First-principles data

Calculations on a self-trapped hole in AuOF (space group R-3) with DFT (r2SCAN) yield a trapping energy of 0.13 eV, a level above valence band of 0.45 eV, a distortion energy of 0.32 eV and a hopping barrier of 0.05 eV.
With r2SCAN+rVV10, we obtain for a self-trapped hole (STH) in AgCuCdSiTe4 (space group No. 82) (remark: no self-trapped carrier was found) a trapping energy of 0.00 eV.
Calculations on a self-trapped hole in GaPSeS3 (space group P1) with DFT (r2SCAN) yield a trapping energy of 0.02 eV, a level above valence band of 0.36 eV and a distortion energy of 0.34 eV.
Calculations on a self-trapped hole (STH) in melilite-type barium magnesium disilicate with DFT (r2SCAN) yield a trapping energy of 0.83 eV, a level above valence band of 2.04 eV and a distortion energy of 1.21 eV.